First-principles data

- Sr2ScGaO5 in Ima2: DFT-r2SCAN total magnetic moment per atom 0.00 μB/atom
- hexagonal TlSb in P6₃mc: r2SCAN+rVV10 total magnetic moment per atom 0.00 μB/atom
- hexagonal Sc₂Co₁₂P₇ in P-6: r2SCAN+rVV10 total magnetic moment per atom 0.29 μB/atom
- cubic Pb₂MgTeO₆ in Fm-3m: HSE06+D3 total magnetic moment per atom 0.00 μB/atom
- triclinic NiV₉O₁₅ in P-1: DFT-r2SCAN (remark: the magnetic order is undecided) total magnetic moment per atom 0.60 μB/atom
- Sr6Ga7O16 in I-43d: DFT-r2SCAN total magnetic moment per atom 0.00 μB/atom
- triclinic Hf₇Re(P₂O₇)₈ in P1: DFT-r2SCAN (remark: the magnetic order is undecided) total magnetic moment per atom 0.04 μB/atom
- cubic double perovskite Sr₂AlNbO₆: DFT-HSE06 total magnetic moment per atom 0.00 μB/atom
- monoclinic AgSbTe in C2/m: DFT-r2SCAN total magnetic moment per atom 0.00 μB/atom
- ZrTiS4 in P-3m1: HSE06+D3 total magnetic moment per atom 0.00 μB/atom
- rhombohedral Y₈CN₃ in R-3m: DFT-r2SCAN total magnetic moment per atom 0.00 μB/atom
- rhombohedral Sc₆IrO₁₂ in R-3: r2SCAN+rVV10 (remark: the magnetic order is undecided) total magnetic moment per atom 0.16 μB/atom
- Ca7TiSn4Se16 in C2/m: DFT-r2SCAN total magnetic moment per atom 0.00 μB/atom
- rhombohedral CrSiS₃ in R-3: r2SCAN+rVV10 total magnetic moment per atom 0.00 μB/atom
- MgGa2SnN4 in I-42m: DFT-r2SCAN total magnetic moment per atom 0.00 μB/atom
- monoclinic Ag₄CdSi₂S₇ in Cc: DFT-HSE06 total magnetic moment per atom 0.00 μB/atom